First-principles data

* CaPdAlSi2 in I-4m2, tetragonal, +3.6% (100) biaxial strain: r2SCAN+SOC density of states within about 0.2 eV of the Fermi energy 0.204 states/eV per atom, strain energy 27.53 meV per atom, average in-plane stress (tensile positive) 6.689 GPa
* Ge2C in I-4m2, tetragonal: SOGGA11 density of states within about 0.2 eV of the Fermi energy 0.234 states/eV per atom
* TiPdPtIn in F-43m, cubic: HSE density of states within about 0.2 eV of the Fermi energy 0.615 states/eV per atom, mean magnitude of the group velocity on the Fermi surface 4.053 10⁵ m/s
* CaCuRuSi2 in I-4m2, tetragonal: r²SCAN density of states within about 0.2 eV of the Fermi energy 0.521 states/eV per atom
* RuPtO4 in Cmmm, orthorhombic, -1.2% (001) biaxial strain: r²SCAN density of states within about 0.2 eV of the Fermi energy 0.598 states/eV per atom, strain energy 4.195 meV per atom, average in-plane stress (tensile positive) -5.350 GPa
* Ni2CuIn in Pmmm: r²SCAN density of states within about 0.2 eV of the Fermi energy 0.438 states/eV per atom, mean magnitude of the group velocity on the Fermi surface 4.973 10⁵ m/s, Drude ħω_p (rms average over x, y and z) 5.214 eV, bulk resistivity × MFP, directional mean 10.89 10⁻¹⁶ Ω m², total energy with respect to the I4/mmm structure 49.81 meV per atom
* Sn3Ge3C2 in R3m, rhombohedral: rSCAN density of states within about 0.2 eV of the Fermi energy 0.308 states/eV per atom
* HfIr2Cu in P4/mmm, tetragonal: optPBE-vdW density of states within about 0.2 eV of the Fermi energy 0.851 states/eV per atom, mean magnitude of the group velocity on the Fermi surface 3.004 10⁵ m/s, GH 99.14 GPa, VRH Young's modulus 258.7 GPa, elastic stiffness coefficient c11 321.8 GPa, elastic stiffness coefficient c12 155.6 GPa